Computed values

ordered Mg<sub>0.75</sub>Zn<sub>0.25</sub>O (space group Pmm2, #25), pressure: 16 GPa by DFT-PBEsol -> frequency of the lowest Γ-point optical mode (negative values denote imaginary frequencies) 58.39 cm⁻¹, average κ<sub>L</sub> at 300 K 39.16 W/(m·K), average κ<sub>L</sub> at 300 K (isotopically pure) 41.09 W/(m·K)
Ir<sub>5</sub>Sr (space group P6/mmm, #191) by DFT-PBEsol -> bulk modulus 224 GPa
Nb<sub>4</sub>Ru (space group I4/m, #87) by optPBE-vdW -> density of states within about 0.2 eV of the Fermi energy 0.689 states/eV per atom
Ba2LaZrO6 (space group C2/m), at 4 GPa by SCAN+rVV10 -> atomic volume 16.1 Å³ per atom
GeSiO4 (space group I41md) by DFT-PBEsol -> atomic volume 8.6 Å³ per atom
Ba<sub>3</sub>Se<sub>5</sub>V (space group I4/mcm, #140) by PBEsol+SOC -> maximum site-projected spin moment 0.978 Bohr magnetons, magnitude of the largest atomic orbital magnetic moment 0.025 Bohr magnetons
NaCu2VSe4 (space group P-42m) by DFT-HSE06 -> computed E<sub>g</sub>^dir 1.892 eV
I<sub>2</sub>O<sub>2</sub>Sr<sub>2</sub>Zn (space group C2/m, #12) by DFT-PBEsol -> formation energy -2.10 eV/atom